Simulation summary

TiMo₃ [Immm], (121) surface plane | r2SCAN | WF: 3.88 eV
P6₃/mmc Ti₂GaC(101̄0) deposited on I4̄2d AgInSe₂(101) | r2SCAN+rVV10 | shortest interfacial contact distance: 2.49 Å | interface dipole: -0.810 eV